recoiling cadmium atom in −1.5%-strained GaSb by PBEsol → energy of the Frenkel pair 2.45 eV
recoiling thallium atom in +1%-strained GaAs by PBEsol → energy of the Frenkel pair 4.77 eV, pair's relaxation volume -1.49 Å³
recoiling indium atom in +2.3%-strained AlAs by PBEsol → energy of the Frenkel pair 5.16 eV, pair's relaxation volume -0.00746 Å³
recoiling cadmium atom in −2%-strained GaP by PBEsol → energy of the Frenkel pair 4.33 eV
recoiling thallium atom in −0.2%-strained InP by PBEsol → energy of the Frenkel pair 4.73 eV, pair's relaxation volume -8.28 Å³
Tl knocked out of GaSb at −1.2% strain by PBEsol → energy of the Frenkel pair 2.84 eV
recoiling germanium atom in −2.5%-strained SiC by PBEsol → energy of the Frenkel pair 16.2 eV